Relaxed structures from a DFT study of the etch step (*N)2(*NH)Si(OH) + H2O(g) + NH3(g) → (*N)(*NH)Si(OH)2 + *NH + NH3(g) (H2O breaking the Si-N back bond (to *N), with NH3 as the proton's relay) on β-Si3N4(0001) with 6.0 NH2 and 6.0 NH per nm²

They can include metastable forms, forms that only their symmetry keeps from distorting, and reference structures, such as a clean host or a free molecule. Many lattices were held, and may come from another functional. Learned potentials proposed many of the starting structures, and made any amorphous part.

A slab (49 H, 69 N, 2 O and 45 Si atoms), relaxed in r2SCAN+rVV10 with the first 60 atoms held:
165
Lattice="13.1581 0 0 -6.5791 11.3953 0 0 0 25" pbc="T T F"
H 10.907 0.976 6
H 6.859 1.361 6
H 1.971 1.461 6
H 4.328 4.775 6
H 0.28 5.159 6
H 8.55 5.26 6
H -2.251 8.573 6
H 6.859 8.958 6
H 1.971 9.058 6
H 4.546 1.866 6.36
H -0.657 2.727 6.36
H 9.269 3.005 6.359
H -2.033 5.664 6.36
H 5.922 6.525 6.36
H 2.689 6.803 6.359
H 4.546 9.463 6.36
H -0.657 10.323 6.36
H -3.89 10.602 6.359
N 8.772 0 7.197
Si 10.487 0.212 7.197
Si 7.731 1.379 7.197
Si 1.52 2.207 7.197
N -0.203 2.392 7.197
N 4.609 2.426 7.197
N 8.752 2.779 7.197
N 2.193 3.798 7.197
Si 3.908 4.011 7.197
Si 1.152 5.177 7.197
Si 8.099 6.006 7.197
N -1.97 6.225 7.197
N 6.376 6.191 7.197
N 2.173 6.577 7.197
N -4.386 7.597 7.197
Si -2.672 7.809 7.197
Si 7.731 8.975 7.197
Si 1.52 9.804 7.197
N -0.203 9.989 7.197
N 4.609 10.023 7.197
N -4.406 10.375 7.197
N 4.386 0 8.649
N 10.985 1.02 8.649
N 1.97 1.372 8.649
N 6.783 1.406 8.649
Si 5.059 1.591 8.649
Si -1.152 2.42 8.649
Si 9.251 3.586 8.649
N -2.193 3.799 8.649
N 4.406 4.818 8.649
N 0.203 5.205 8.649
N 8.549 5.171 8.649
Si -1.52 5.389 8.649
Si 5.427 6.218 8.649
Si 2.672 7.384 8.649
N 4.386 7.597 8.649
N -2.173 8.617 8.649
N 1.97 8.969 8.649
N 6.782 9.003 8.649
Si 5.059 9.188 8.649
Si -1.152 10.017 8.649
Si -3.908 11.183 8.649
N 8.772 0.003 10.125
Si 10.492 0.202 10.103
Si 7.739 1.392 10.101
Si 1.506 2.212 10.091
N -0.22 2.393 10.096
N 4.619 2.414 10.094
N 8.758 2.796 10.095
N 2.193 3.799 10.125
Si 3.914 4.001 10.106
Si 1.157 5.187 10.105
Si 8.081 6.006 10.102
N -1.959 6.21 10.097
N 6.356 6.19 10.098
N 2.181 6.59 10.094
N 8.771 7.596 10.131
Si -2.665 7.794 10.1
Si 7.738 8.986 10.102
Si 1.509 9.808 10.099
N -0.216 9.987 10.092
N 4.619 10.012 10.095
N -4.393 10.384 10.094
N 1.959 1.376 11.533
Si 2.668 7.406 11.548
Si -3.902 11.203 11.544
N 10.982 1.005 11.557
N 6.797 1.415 11.554
Si 5.079 1.586 11.552
Si -1.167 2.407 11.556
Si 9.243 3.606 11.558
N 4.405 4.797 11.566
N 0.22 5.209 11.561
N 8.529 5.18 11.558
Si -1.497 5.382 11.56
Si 5.409 6.203 11.562
N -2.17 8.601 11.553
N 1.961 8.982 11.551
N 6.8 9.034 11.56
Si 5.076 9.19 11.558
Si -1.158 10.002 11.552
N -2.187 11.393 11.642
N 10.963 3.798 11.653
N 4.387 7.602 11.651
N -0.15 2.39 12.927
N 4.565 2.45 12.929
N 8.744 2.732 12.939
N -2.018 6.249 12.94
N 6.421 6.236 12.94
N 2.15 6.534 12.919
N -0.155 10.011 12.934
N 4.57 10.06 12.94
Si 10.481 0.236 13.032
Si 7.721 1.364 13.019
Si 1.542 2.214 12.99
Si 3.893 4.014 13.042
Si 1.143 5.16 13.043
Si 8.116 6.02 13.018
Si -2.677 7.82 13.015
Si 7.725 8.975 13.023
Si 1.541 9.809 13.014
N -4.386 10.348 12.965
N 8.772 0.002 13.178
N 2.187 3.791 13.175
N -4.385 7.613 13.175
H 9.503 2.688 13.621
H -2.451 5.619 13.619
H 6.093 6.932 13.612
H 4.187 9.425 13.639
H -3.57 10.185 13.567
H -0.495 10.691 13.615
H 4.262 1.828 13.674
H -0.569 2.848 13.729
H 2.766 6.708 13.704
H 1.928 0.364 14.062
O 2.014 1.321 14.295
N 10.874 1.13 14.448
N 6.723 1.291 14.429
N 8.683 5.192 14.423
N -2.251 8.746 14.409
N 6.725 8.913 14.43
N 2.074 8.969 14.435
N 4.419 4.719 14.519
H 5.353 5.113 14.507
N 0.288 5.251 14.528
H -0.516 5.865 14.539
H 6.11 2.073 14.623
H 8.37 4.24 14.558
H -1.272 8.954 14.553
H 6.084 9.684 14.566
H 1.606 8.1 14.659
H 11.813 1.329 14.764
H 0.089 4.384 15.021
H 3.79 5.326 15.025
H 10.277 0.949 15.244
H 7.212 1.002 15.266
H 8.62 5.724 15.281
H -2.699 8.451 15.267
H 7.24 8.725 15.282
H 2.119 9.562 15.255
H 0.818 1.923 15.592
O 0.153 2.458 16.062
H 1.683 5.035 16.414
H 2.896 3.95 16.535
H 0.716 3.028 16.631
N 2.074 4.309 17.013
H 2.383 4.735 17.879

A slab (49 H, 69 N, 2 O and 45 Si atoms), relaxed in r2SCAN+rVV10 with the first 60 atoms held:
165
Lattice="13.1581 0 0 -6.5791 11.3953 0 0 0 25" pbc="T T F"
H 10.907 0.976 6
H 6.859 1.361 6
H 1.971 1.461 6
H 4.328 4.775 6
H 0.28 5.159 6
H 8.55 5.26 6
H -2.251 8.573 6
H 6.859 8.958 6
H 1.971 9.058 6
H 4.546 1.866 6.36
H -0.657 2.727 6.36
H 9.269 3.005 6.359
H -2.033 5.664 6.36
H 5.922 6.525 6.36
H 2.689 6.803 6.359
H 4.546 9.463 6.36
H -0.657 10.323 6.36
H -3.89 10.602 6.359
N 8.772 0 7.197
Si 10.487 0.212 7.197
Si 7.731 1.379 7.197
Si 1.52 2.207 7.197
N -0.203 2.392 7.197
N 4.609 2.426 7.197
N 8.752 2.779 7.197
N 2.193 3.798 7.197
Si 3.908 4.011 7.197
Si 1.152 5.177 7.197
Si 8.099 6.006 7.197
N -1.97 6.225 7.197
N 6.376 6.191 7.197
N 2.173 6.577 7.197
N -4.386 7.597 7.197
Si -2.672 7.809 7.197
Si 7.731 8.975 7.197
Si 1.52 9.804 7.197
N -0.203 9.989 7.197
N 4.609 10.023 7.197
N -4.406 10.375 7.197
N 4.386 0 8.649
N 10.985 1.02 8.649
N 1.97 1.372 8.649
N 6.783 1.406 8.649
Si 5.059 1.591 8.649
Si -1.152 2.42 8.649
Si 9.251 3.586 8.649
N -2.193 3.799 8.649
N 4.406 4.818 8.649
N 0.203 5.205 8.649
N 8.549 5.171 8.649
Si -1.52 5.389 8.649
Si 5.427 6.218 8.649
Si 2.672 7.384 8.649
N 4.386 7.597 8.649
N -2.173 8.617 8.649
N 1.97 8.969 8.649
N 6.782 9.003 8.649
Si 5.059 9.188 8.649
Si -1.152 10.017 8.649
Si -3.908 11.183 8.649
Si 10.485 0.194 10.095
Si 7.738 1.385 10.098
N -0.217 2.392 10.081
N 4.622 2.414 10.092
N 8.755 2.788 10.088
Si 3.915 3.993 10.101
Si 1.166 5.179 10.098
Si 8.088 6.01 10.1
N -1.958 6.208 10.095
N 6.363 6.194 10.09
N 2.182 6.586 10.089
N -4.383 7.601 10.132
Si -2.661 7.796 10.101
Si 7.743 8.998 10.101
Si 1.501 9.803 10.099
N -0.222 9.986 10.093
N 4.619 10.01 10.092
N -4.4 10.403 10.099
N 2.188 11.39 10.121
Si 1.506 2.182 10.162
N 2.197 3.79 10.182
N 10.97 0.996 11.545
Si 5.081 1.582 11.547
Si -1.173 2.39 11.516
Si 9.24 3.594 11.548
N 4.415 4.81 11.549
N 8.531 5.17 11.55
Si -1.51 5.363 11.546
Si 5.422 6.221 11.548
Si 2.675 7.407 11.539
N 4.383 0.002 11.639
N 6.799 1.412 11.551
N 10.958 3.784 11.626
N 0.219 5.205 11.553
N 4.39 7.604 11.639
N -2.154 8.585 11.557
N 1.952 8.972 11.551
N 6.8 9.024 11.557
Si 5.08 9.192 11.555
Si -1.167 10.006 11.553
Si -3.926 11.24 11.561
N 1.904 1.393 11.653
N -0.195 2.406 12.888
N 4.594 2.457 12.926
N 8.749 2.721 12.933
N -2.023 6.218 12.933
N 6.429 6.229 12.923
N 2.184 6.517 12.909
N -0.156 10.021 12.933
N 4.568 10.053 12.938
N -4.336 10.266 12.932
Si 10.481 0.23 13.021
Si 7.721 1.357 13.018
Si 4.004 4.037 13.024
Si 1.104 5.217 13.028
Si 8.118 5.997 13.014
Si -2.67 7.795 13.009
Si 7.732 8.94 13.015
Si 1.538 9.805 13.017
N -4.375 7.58 13.179
N 2.196 11.392 13.182
Si 1.421 2.121 13.361
N 2.225 3.804 13.365
H -3.499 10.051 13.489
H 4.107 1.827 13.573
H 9.507 2.683 13.615
H -2.471 5.588 13.601
H 2.916 6.498 13.619
H 6.085 6.891 13.62
H 4.156 9.419 13.624
H -0.486 10.713 13.609
H -0.72 2.803 13.658
H 2.347 0.19 13.917
O 2.473 1.127 14.21
N 10.909 1.122 14.439
N 6.722 1.278 14.422
H 2.228 3.894 14.395
N 4.396 4.929 14.424
N 8.672 5.16 14.42
N -2.223 8.705 14.405
N 6.728 8.892 14.417
N 2.091 8.958 14.419
N 0.26 5.283 14.51
H -0.558 5.878 14.505
H -1.247 8.946 14.519
H 6.062 9.647 14.523
H 6.027 1.997 14.565
H 8.351 4.21 14.553
H 5.365 5.162 14.58
H 1.751 8.018 14.57
H 11.875 1.285 14.699
H 0.087 4.396 14.979
O 0.765 2.523 15.084
H 10.361 0.875 15.253
H 7.202 1.043 15.28
H 3.88 4.76 15.291
H 8.61 5.694 15.277
H -2.643 8.404 15.274
H 7.238 8.739 15.278
H 2.056 9.498 15.274
H 1.242 1.918 15.658
H 1.757 3.833 16.549
H 1.848 5.445 16.556
N 2.399 4.607 16.717
H 2.669 4.589 17.694

A slab (49 H, 69 N, 2 O and 45 Si atoms), relaxed in r2SCAN+rVV10 with the first 60 atoms held:
165
Lattice="13.1581 0 0 -6.5791 11.3953 0 0 0 25" pbc="T T F"
H 10.907 0.976 6
H 6.859 1.361 6
H 1.971 1.461 6
H 4.328 4.775 6
H 0.28 5.159 6
H 8.55 5.26 6
H -2.251 8.573 6
H 6.859 8.958 6
H 1.971 9.058 6
H 4.546 1.866 6.36
H -0.657 2.727 6.36
H 9.269 3.005 6.359
H -2.033 5.664 6.36
H 5.922 6.525 6.36
H 2.689 6.803 6.359
H 4.546 9.463 6.36
H -0.657 10.323 6.36
H -3.89 10.602 6.359
N 8.772 0 7.197
Si 10.487 0.212 7.197
Si 7.731 1.379 7.197
Si 1.52 2.207 7.197
N -0.203 2.392 7.197
N 4.609 2.426 7.197
N 8.752 2.779 7.197
N 2.193 3.798 7.197
Si 3.908 4.011 7.197
Si 1.152 5.177 7.197
Si 8.099 6.006 7.197
N -1.97 6.225 7.197
N 6.376 6.191 7.197
N 2.173 6.577 7.197
N -4.386 7.597 7.197
Si -2.672 7.809 7.197
Si 7.731 8.975 7.197
Si 1.52 9.804 7.197
N -0.203 9.989 7.197
N 4.609 10.023 7.197
N -4.406 10.375 7.197
N 4.386 0 8.649
N 10.985 1.02 8.649
N 1.97 1.372 8.649
N 6.783 1.406 8.649
Si 5.059 1.591 8.649
Si -1.152 2.42 8.649
Si 9.251 3.586 8.649
N -2.193 3.799 8.649
N 4.406 4.818 8.649
N 0.203 5.205 8.649
N 8.549 5.171 8.649
Si -1.52 5.389 8.649
Si 5.427 6.218 8.649
Si 2.672 7.384 8.649
N 4.386 7.597 8.649
N -2.173 8.617 8.649
N 1.97 8.969 8.649
N 6.782 9.003 8.649
Si 5.059 9.188 8.649
Si -1.152 10.017 8.649
Si -3.908 11.183 8.649
Si 10.485 0.194 10.095
Si 7.739 1.385 10.097
N -0.217 2.394 10.078
N 4.623 2.414 10.091
N 8.755 2.789 10.088
Si 3.915 3.993 10.101
Si 1.166 5.178 10.099
Si 8.088 6.01 10.099
N -1.957 6.209 10.096
N 6.363 6.194 10.091
N 2.182 6.585 10.091
N -4.383 7.602 10.131
Si -2.661 7.796 10.101
Si 7.744 8.999 10.101
Si 1.501 9.803 10.099
N -0.221 9.985 10.093
N 4.618 10.009 10.093
N -4.4 10.403 10.1
N 2.189 11.389 10.122
Si 1.506 2.181 10.164
N 2.197 3.789 10.183
N 10.971 0.998 11.542
Si 5.083 1.581 11.546
Si -1.174 2.393 11.51
Si 9.239 3.595 11.547
N 4.414 4.811 11.549
N 8.53 5.171 11.55
Si -1.509 5.365 11.548
Si 5.422 6.221 11.549
Si 2.673 7.406 11.543
N 4.384 0.003 11.639
N 6.8 1.411 11.55
N 10.956 3.787 11.624
N 0.22 5.203 11.555
N 4.388 7.604 11.643
N -2.154 8.586 11.558
N 1.953 8.973 11.551
N 6.799 9.022 11.557
Si 5.079 9.192 11.555
Si -1.166 10.007 11.554
Si -3.927 11.24 11.563
N 1.902 1.391 11.654
N -0.193 2.416 12.876
N 4.601 2.457 12.925
N 8.749 2.724 12.933
N -2.016 6.222 12.938
N 6.429 6.228 12.925
N 2.179 6.517 12.915
N -0.155 10.021 12.932
N 4.57 10.055 12.937
N -4.34 10.269 12.934
Si 10.485 0.233 13.02
Si 7.723 1.358 13.017
Si 4.005 4.033 13.023
Si 1.107 5.209 13.028
Si 8.118 5.998 13.014
Si -2.67 7.797 13.011
Si 7.732 8.941 13.014
Si 1.54 9.808 13.015
N 8.779 0 13.179
N -4.375 7.581 13.179
Si 1.417 2.113 13.367
N 2.228 3.799 13.37
H -3.502 10.054 13.489
H 4.1 1.826 13.562
H 9.508 2.684 13.613
H -0.73 2.795 13.647
H -2.466 5.592 13.605
H 2.912 6.501 13.625
H 6.087 6.896 13.618
H 4.159 9.423 13.625
H -0.484 10.713 13.609
H 2.369 0.202 13.943
O 2.511 1.142 14.203
N 10.917 1.125 14.436
N 6.723 1.276 14.421
H 2.231 3.887 14.4
N 4.398 4.927 14.424
N 8.674 5.161 14.42
N -2.23 8.716 14.404
N 6.726 8.889 14.417
N 2.097 8.97 14.42
N 0.271 5.258 14.521
H -0.545 5.857 14.531
H -1.256 8.954 14.533
H 6.065 9.648 14.527
H 6.021 1.99 14.558
H 8.354 4.211 14.554
H 5.368 5.163 14.571
H 1.748 8.036 14.59
H 11.885 1.281 14.698
H 0.085 4.351 14.952
O 0.738 2.479 15.053
H 10.367 0.885 15.25
H 7.202 1.047 15.281
H 3.901 4.723 15.293
H 8.615 5.697 15.276
H -2.677 8.449 15.269
H 7.237 8.731 15.276
H 2.074 9.528 15.264
H 1.302 2.008 15.672
H 1.675 5.204 16.239
N 2.404 4.681 16.728
H 1.945 3.872 17.131
H 2.74 5.253 17.495

A slab (49 H, 69 N, 2 O and 45 Si atoms), relaxed in r2SCAN+rVV10 with the first 60 atoms held:
165
Lattice="13.1581 0 0 -6.5791 11.3953 0 0 0 25" pbc="T T F"
H 10.907 0.976 6
H 6.859 1.361 6
H 1.971 1.461 6
H 4.328 4.775 6
H 0.28 5.159 6
H 8.55 5.26 6
H -2.251 8.573 6
H 6.859 8.958 6
H 1.971 9.058 6
H 4.546 1.866 6.36
H -0.657 2.727 6.36
H 9.269 3.005 6.359
H -2.033 5.664 6.36
H 5.922 6.525 6.36
H 2.689 6.803 6.359
H 4.546 9.463 6.36
H -0.657 10.323 6.36
H -3.89 10.602 6.359
N 8.772 0 7.197
Si 10.487 0.212 7.197
Si 7.731 1.379 7.197
Si 1.52 2.207 7.197
N -0.203 2.392 7.197
N 4.609 2.426 7.197
N 8.752 2.779 7.197
N 2.193 3.798 7.197
Si 3.908 4.011 7.197
Si 1.152 5.177 7.197
Si 8.099 6.006 7.197
N -1.97 6.225 7.197
N 6.376 6.191 7.197
N 2.173 6.577 7.197
N -4.386 7.597 7.197
Si -2.672 7.809 7.197
Si 7.731 8.975 7.197
Si 1.52 9.804 7.197
N -0.203 9.989 7.197
N 4.609 10.023 7.197
N -4.406 10.375 7.197
N 4.386 0 8.649
N 10.985 1.02 8.649
N 1.97 1.372 8.649
N 6.783 1.406 8.649
Si 5.059 1.591 8.649
Si -1.152 2.42 8.649
Si 9.251 3.586 8.649
N -2.193 3.799 8.649
N 4.406 4.818 8.649
N 0.203 5.205 8.649
N 8.549 5.171 8.649
Si -1.52 5.389 8.649
Si 5.427 6.218 8.649
Si 2.672 7.384 8.649
N 4.386 7.597 8.649
N -2.173 8.617 8.649
N 1.97 8.969 8.649
N 6.782 9.003 8.649
Si 5.059 9.188 8.649
Si -1.152 10.017 8.649
Si -3.908 11.183 8.649
N 8.779 0.015 10.125
Si 10.502 0.21 10.111
Si 7.737 1.396 10.098
Si 1.489 2.181 10.146
N -0.227 2.409 10.099
N 4.603 2.41 10.089
N 8.757 2.796 10.092
Si 3.907 3.999 10.114
Si 1.159 5.178 10.114
Si 8.088 6.005 10.097
N -1.959 6.212 10.092
N 6.366 6.202 10.088
N 2.185 6.583 10.09
N 8.774 7.591 10.138
Si -2.662 7.795 10.098
Si 7.737 8.974 10.093
Si 1.512 9.823 10.089
N -0.212 9.997 10.086
N 4.625 10.018 10.095
N -4.36 10.337 10.065
N 2.189 3.773 10.176
N 6.786 1.436 11.547
Si 9.238 3.609 11.546
N 8.539 5.181 11.547
Si 5.414 6.221 11.537
Si 2.659 7.427 11.535
N 1.952 9 11.537
Si -1.152 10.004 11.543
Si -3.874 11.124 11.521
N 4.399 0 11.623
N 11.007 1.009 11.576
N 1.816 1.213 11.579
Si 5.066 1.596 11.55
Si -1.173 2.448 11.551
N 10.95 3.816 11.637
N 4.415 4.816 11.557
N 0.226 5.244 11.567
Si -1.49 5.391 11.552
N 4.381 7.607 11.63
N -2.149 8.592 11.551
N 6.799 9.036 11.556
Si 5.07 9.191 11.56
N 4.534 2.453 12.918
N -0.134 2.567 12.914
N 8.742 2.736 12.93
N -2.018 6.238 12.937
N 6.446 6.247 12.889
N 2.123 6.636 12.937
N -0.167 10.017 12.934
N 4.494 10.015 12.947
N -4.32 10.248 12.912
Si 10.467 0.225 13.035
Si 7.709 1.374 13.007
Si 8.119 5.998 13.01
Si -2.658 7.816 13.015
Si 7.754 8.913 12.996
Si 1.526 9.82 13
Si 1.051 1.35 13.122
Si 3.981 4.067 13.064
Si 1.146 5.237 13.056
N 8.753 0.014 13.151
N -4.356 7.57 13.186
N 2.298 4.027 13.336
H 4.014 1.846 13.549
H 3.954 9.386 13.545
H 9.501 2.706 13.61
H -2.471 5.605 13.598
H 2.867 6.613 13.631
H -3.561 10.186 13.592
H -0.5 10.707 13.609
H -0.753 2.626 13.721
H 5.925 6.457 13.732
O 0.083 0.24 13.84
H 2.088 3.394 14.096
H -6.181 10.798 14.235
O 2.187 1.557 14.342
N 6.7 1.299 14.406
N 8.635 5.16 14.428
H -0.544 5.992 14.45
N -2.211 8.71 14.427
N 2.081 9.014 14.435
H 5.826 9.21 14.369
N 10.81 1.144 14.474
H 5.973 1.996 14.507
N 4.604 4.848 14.466
N 0.241 5.353 14.532
H -1.229 8.919 14.547
N 6.821 9.032 14.455
H 8.333 4.205 14.562
H 1.705 8.092 14.612
H 5.565 4.708 14.746
H 11.729 0.959 14.857
H -0.122 4.472 14.877
H 2.017 0.924 15.046
H 10.098 1.019 15.183
H 7.02 8.341 15.163
H 7.162 1.094 15.281
H 3.98 4.936 15.269
H 8.625 5.693 15.286
H -2.625 8.365 15.283
H 2.027 9.599 15.26
H 1.74 5.678 16
N 2.554 5.719 16.625
H 2.791 6.7 16.738
H 2.248 5.39 17.534

A slab (49 H, 69 N, 2 O and 45 Si atoms), relaxed in r2SCAN+rVV10 with the first 60 atoms held:
165
Lattice="13.1581 0 0 -6.5791 11.3953 0 0 0 25" pbc="T T F"
H 10.907 0.976 6
H 6.859 1.361 6
H 1.971 1.461 6
H 4.328 4.775 6
H 0.28 5.159 6
H 8.55 5.26 6
H -2.251 8.573 6
H 6.859 8.958 6
H 1.971 9.058 6
H 4.546 1.866 6.36
H -0.657 2.727 6.36
H 9.269 3.005 6.359
H -2.033 5.664 6.36
H 5.922 6.525 6.36
H 2.689 6.803 6.359
H 4.546 9.463 6.36
H -0.657 10.323 6.36
H -3.89 10.602 6.359
N 8.772 0 7.197
Si 10.487 0.212 7.197
Si 7.731 1.379 7.197
Si 1.52 2.207 7.197
N -0.203 2.392 7.197
N 4.609 2.426 7.197
N 8.752 2.779 7.197
N 2.193 3.798 7.197
Si 3.908 4.011 7.197
Si 1.152 5.177 7.197
Si 8.099 6.006 7.197
N -1.97 6.225 7.197
N 6.376 6.191 7.197
N 2.173 6.577 7.197
N -4.386 7.597 7.197
Si -2.672 7.809 7.197
Si 7.731 8.975 7.197
Si 1.52 9.804 7.197
N -0.203 9.989 7.197
N 4.609 10.023 7.197
N -4.406 10.375 7.197
N 4.386 0 8.649
N 10.985 1.02 8.649
N 1.97 1.372 8.649
N 6.783 1.406 8.649
Si 5.059 1.591 8.649
Si -1.152 2.42 8.649
Si 9.251 3.586 8.649
N -2.193 3.799 8.649
N 4.406 4.818 8.649
N 0.203 5.205 8.649
N 8.549 5.171 8.649
Si -1.52 5.389 8.649
Si 5.427 6.218 8.649
Si 2.672 7.384 8.649
N 4.386 7.597 8.649
N -2.173 8.617 8.649
N 1.97 8.969 8.649
N 6.782 9.003 8.649
Si 5.059 9.188 8.649
Si -1.152 10.017 8.649
Si -3.908 11.183 8.649
N 8.773 0 10.133
Si 10.495 0.2 10.102
Si 7.739 1.39 10.102
Si 1.504 2.211 10.093
N -0.221 2.393 10.094
N 4.617 2.412 10.095
N 8.759 2.794 10.095
N 2.192 3.799 10.127
Si 3.914 3.999 10.105
Si 1.159 5.19 10.103
Si 8.083 6.006 10.101
N -1.962 6.213 10.094
N 6.359 6.19 10.095
N 2.181 6.591 10.094
N -4.387 7.597 10.132
Si -2.666 7.797 10.1
Si 7.738 8.987 10.102
Si 1.509 9.804 10.102
N -0.217 9.988 10.093
N 4.62 10.01 10.095
N -4.393 10.384 10.095
N 1.948 1.372 11.538
Si -3.905 11.202 11.548
N 4.39 0 11.647
N 10.993 1.002 11.557
N 6.796 1.42 11.557
Si 5.076 1.591 11.558
Si -1.163 2.41 11.557
Si 9.245 3.605 11.556
N -2.194 3.799 11.647
N 4.412 4.794 11.56
N 0.215 5.219 11.556
N 8.534 5.179 11.556
Si -1.503 5.385 11.554
Si 5.414 6.2 11.559
Si 2.671 7.398 11.556
N 4.39 7.597 11.644
N -2.169 8.603 11.554
N 1.954 8.971 11.556
N 6.799 9.034 11.561
Si 5.075 9.184 11.557
Si -1.158 10.006 11.554
N -0.156 2.429 12.939
N 4.558 2.453 12.938
N 8.753 2.728 12.938
N -2.021 6.247 12.935
N 6.426 6.223 12.934
N 2.184 6.519 12.935
N -0.155 10.019 12.937
N 4.559 10.049 12.938
Si 10.475 0.227 13.019
Si 7.724 1.365 13.02
Si 1.539 2.222 12.99
Si 3.898 4.03 13.04
Si 1.144 5.164 13.023
Si 8.117 6.017 13.016
Si -2.677 7.82 13.014
Si 7.723 8.969 13.024
Si 1.54 9.804 13.02
N -4.389 10.345 12.968
N 8.771 0.001 13.184
N 2.191 3.795 13.17
N -4.383 7.61 13.178
H 9.51 2.683 13.621
H -0.479 3.131 13.607
H -2.442 5.616 13.619
H 2.947 6.458 13.613
H 6.071 6.876 13.632
H 4.136 9.415 13.618
H -3.574 10.185 13.571
H -0.491 10.705 13.614
H 4.212 1.824 13.66
H 1.916 0.371 14.063
O 2.006 1.328 14.295
N 10.921 1.132 14.425
N 6.724 1.298 14.428
N 4.315 4.922 14.438
N 0.155 5.115 14.44
N 8.684 5.187 14.424
N -2.241 8.738 14.412
N 6.722 8.906 14.428
N 2.102 8.969 14.423
H -0.527 5.863 14.497
H 1.816 8.007 14.545
H -1.261 8.95 14.542
H 6.048 9.651 14.545
H 11.905 1.329 14.552
H 6.087 2.068 14.587
H 8.364 4.236 14.551
H 5.282 5.134 14.63
H 10.499 0.798 15.283
H 7.219 1.055 15.276
H 3.76 4.762 15.274
H 0.739 5.108 15.277
H 8.598 5.72 15.28
H -2.672 8.424 15.271
H 7.226 8.727 15.288
H 2.035 9.49 15.287
H 1.025 2.032 15.885
H -0.213 3.091 16.06
N 0.537 2.623 16.563
O 2.27 4.737 16.731
H 1.695 3.927 16.828
H 0.117 2.023 17.263
H 2.342 5.115 17.611

A slab (49 H, 69 N, 2 O and 45 Si atoms), relaxed in r2SCAN+rVV10 with the first 60 atoms held:
165
Lattice="13.1581 0 0 -6.5791 11.3953 0 0 0 25" pbc="T T F"
H 10.907 0.976 6
H 6.859 1.361 6
H 1.971 1.461 6
H 4.328 4.775 6
H 0.28 5.159 6
H 8.55 5.26 6
H -2.251 8.573 6
H 6.859 8.958 6
H 1.971 9.058 6
H 4.546 1.866 6.36
H -0.657 2.727 6.36
H 9.269 3.005 6.359
H -2.033 5.664 6.36
H 5.922 6.525 6.36
H 2.689 6.803 6.359
H 4.546 9.463 6.36
H -0.657 10.323 6.36
H -3.89 10.602 6.359
N 8.772 0 7.197
Si 10.487 0.212 7.197
Si 7.731 1.379 7.197
Si 1.52 2.207 7.197
N -0.203 2.392 7.197
N 4.609 2.426 7.197
N 8.752 2.779 7.197
N 2.193 3.798 7.197
Si 3.908 4.011 7.197
Si 1.152 5.177 7.197
Si 8.099 6.006 7.197
N -1.97 6.225 7.197
N 6.376 6.191 7.197
N 2.173 6.577 7.197
N -4.386 7.597 7.197
Si -2.672 7.809 7.197
Si 7.731 8.975 7.197
Si 1.52 9.804 7.197
N -0.203 9.989 7.197
N 4.609 10.023 7.197
N -4.406 10.375 7.197
N 4.386 0 8.649
N 10.985 1.02 8.649
N 1.97 1.372 8.649
N 6.783 1.406 8.649
Si 5.059 1.591 8.649
Si -1.152 2.42 8.649
Si 9.251 3.586 8.649
N -2.193 3.799 8.649
N 4.406 4.818 8.649
N 0.203 5.205 8.649
N 8.549 5.171 8.649
Si -1.52 5.389 8.649
Si 5.427 6.218 8.649
Si 2.672 7.384 8.649
N 4.386 7.597 8.649
N -2.173 8.617 8.649
N 1.97 8.969 8.649
N 6.782 9.003 8.649
Si 5.059 9.188 8.649
Si -1.152 10.017 8.649
Si -3.908 11.183 8.649
N 8.77 0.001 10.126
Si 10.491 0.201 10.103
Si 7.739 1.391 10.101
Si 1.506 2.212 10.091
N -0.22 2.392 10.097
N 4.617 2.413 10.095
N 8.757 2.795 10.095
N 2.193 3.799 10.127
Si 3.914 4 10.102
Si 1.158 5.189 10.105
Si 8.083 6.006 10.101
N -1.958 6.211 10.097
N 6.358 6.19 10.096
N 2.181 6.591 10.093
N -4.386 7.596 10.13
Si -2.664 7.795 10.101
Si 7.738 8.986 10.102
Si 1.508 9.805 10.101
N -0.218 9.987 10.092
N 4.619 10.012 10.095
N -4.393 10.385 10.095
N 1.962 1.377 11.534
Si -3.903 11.201 11.546
N 4.391 -0.001 11.647
N 10.978 1.005 11.557
N 6.794 1.419 11.553
Si 5.077 1.589 11.554
Si -1.17 2.404 11.555
Si 9.243 3.605 11.557
N 4.41 4.798 11.559
N 0.22 5.209 11.562
N 8.533 5.181 11.556
Si -1.497 5.382 11.56
Si 5.413 6.206 11.559
Si 2.667 7.401 11.554
N 4.387 7.6 11.648
N -2.171 8.604 11.554
N 1.955 8.975 11.553
N 6.799 9.033 11.561
Si 5.075 9.189 11.559
Si -1.157 10.004 11.553
N 10.963 3.798 11.652
N -0.152 2.382 12.926
N 4.558 2.454 12.936
N 8.742 2.732 12.938
N 6.425 6.229 12.936
N -2.016 6.25 12.94
N 2.166 6.525 12.929
N -0.156 10.013 12.936
N 4.569 10.058 12.94
Si 10.476 0.232 13.03
Si 7.722 1.362 13.015
Si 1.539 2.213 12.988
Si 3.893 4.028 13.027
Si 1.147 5.162 13.041
Si 8.119 6.02 13.016
Si -2.676 7.821 13.015
Si 7.722 8.974 13.026
Si 1.54 9.804 13.018
N -4.389 10.351 12.969
N 8.768 0 13.172
N 2.189 3.786 13.181
N -4.383 7.614 13.175
H 9.505 2.681 13.616
H -2.44 5.622 13.624
H 2.902 6.516 13.635
H 6.081 6.902 13.621
H 4.164 9.425 13.631
H -3.572 10.185 13.569
H -0.494 10.695 13.616
H 4.219 1.822 13.656
H -0.586 2.796 13.743
H 1.922 0.369 14.074
O 2.007 1.328 14.304
N 6.721 1.293 14.424
N 4.338 4.929 14.421
N 8.687 5.193 14.422
N -2.246 8.743 14.412
N 6.724 8.909 14.431
N 2.098 8.972 14.425
N 10.854 1.127 14.45
N 0.291 5.245 14.53
H -1.266 8.952 14.549
H 6.101 2.074 14.592
H 8.382 4.237 14.552
H 5.309 5.155 14.577
H -0.466 5.918 14.555
H 1.766 8.031 14.585
H 6.063 9.663 14.561
H 11.785 1.317 14.793
H -0.006 4.375 14.963
H 10.24 0.938 15.231
H 7.21 1.03 15.27
H 3.831 4.748 15.275
H 8.622 5.723 15.281
H -2.683 8.433 15.271
H 7.234 8.725 15.287
H 2.086 9.52 15.275
H 0.77 1.906 15.577
O 0.042 2.387 16.013
H 1.695 4.792 16.237
H 0.508 2.961 16.654
H 2.707 3.592 16.744
N 1.952 4.205 17.033
H 2.306 4.804 17.77
